When a neutral Se vacancy (site 4 of 4) in NbWS2Se2 [P3m1] (48-atom cell, from the pure elements) is calculated with HSE06 hybrid DFT (remark: doubtful: it includes the strain energy of another functional's geometry), the formation energy E_f is 1.8 eV.
When a neutral As vacancy defect (v_As) (site 2 of 2) in GaAl₅As₂Sb₄ [#156] (relative to the pure elements, supercell of 48 atoms) is calculated with r2SCAN meta-GGA, the formation energy E_f is 4.3 eV.